Calculated properties

| Crystal | System | Method | Remark | Result |
|---|---|---|---|---|
| α-cristobalite SiO2(101) surface with 4.9 single silanols/nm² | etch step (*O)3SiBr + HCl(g) → (*O)2SiBrCl + *OH (HCl breaking the Si-O back bond), 1.63 nm² cell | HSE06-D3(BJ)//r2SCAN+rVV10 with a ωB97M-V cluster correction | r2SCAN+rVV10 missed its lab check on barriers | activation energy from the adsorbed state 1.76 eV; transition state energy E_TS referenced to the free reactants 1.42 eV; reverse activation barrier 0.45 eV |
| amorphous InGaZnO4 (cooled at 3 K/ps) | In atom (bonded to 5 O; 3.16 Å from the defect) at an O vacancy holding one H (charge +1; as H on metal; the missing O was bonded to 1 In and 2 Ga; nearest metals Ga at 1.5 Å, Ga at 2.0 Å, In at 2.5 Å, In at 3.2 Å and Ga at 3.6 Å) | HSE06 on r2SCAN geometries | such values missed their lab check, which had only other elements; a learned potential made the glass; includes a lasting rearrangement of the glass | ¹¹⁵In quadrupole coupling C_Q (eQV_zz/h) -155 MHz |
| the reaction RuO3* → RuO2* + O* on Ru(0001) precovered with 5.9 I per nm² | 1.02 nm² cell | r2SCAN+rVV10//rev-vdW-DF2 | this method puts whole depositions too far uphill | ΔE_rxn (species adsorbed separately) -1.39 eV |